Simulation summary

Crystal  Space group  Method  Wavelength of the reflectance dip [nm]  Minimum reflectance of the dip [%]
La2 Se9 U2  Pmma, no. 51  r²SCAN+rVV10  520  28
Hf6CN  P-31c  DFT (r2SCAN)  630  48
As4 Ca2 Hf1 Zr1  P2/m, no. 10  DFT (r2SCAN)  440  27
Am1 O6 Ra2 W1  Fm3̄m, no. 225  r²SCAN+U  650  0.0
Ir1 Li1 Sc2  Fm3̄m, no. 225  DFT (r2SCAN)  480  35
zirconium nitride  P6₃/mmc, no. 194  DFT (r2SCAN)  450  30
Al6 Rh1 Ru5  Cmmm, no. 65  DFT (r2SCAN)  560  28
Ni1 Pt4 Sc5  P4/mmm, no. 123  DFT (r2SCAN)  430  23
LaHfCo  P4/nmm  DFT (r2SCAN)  510  50
HfNbBi  C2/m  DFT (r2SCAN)  400  48
Au2 Ca8 N3  C2/m, no. 12  DFT (r2SCAN)  670  12
C1 Nb2 Se1  P6₃/mmc, no. 194  DFT (r2SCAN)  420  36
Cu1 Ga1 Ir1 Mg1  F4̄3m, no. 216  DFT (r2SCAN)  420  38
Cu4 Ga3 Sn1 Y2  P4̄m2, no. 115  DFT (r2SCAN)  400  44
Fe3Sb  Fm-3m  DFT (r2SCAN)  510  42
Ag2 In3 Pt1 Y3  P6̄2m, no. 189  DFT (r2SCAN)  420  39
Al1 Li1 O1 Y2  P4/mmm, no. 123  DFT (r2SCAN)  400  39
B1 Ir3 Mg1  R3̄m, no. 166  DFT (r2SCAN)  540  50
Ba1 In6 Pt4  P6̄m2, no. 187  DFT (r2SCAN)  400  41
Hf3 Ni2 Rh1  Cmmm, no. 65  DFT (r2SCAN)  430  39
Ag2 In1 Mg1 Te4  I4̄, no. 82  r²SCAN+rVV10  420  21
Ho1 Rh1 Sn1  P6̄2m, no. 189  DFT (r2SCAN)  700  44
Al5 Cu6  Cmmm, no. 65  DFT (r2SCAN)  700  59
Ca3 Cu2 P4 Sn2  P3̄m1, no. 164  r²SCAN+rVV10  400  44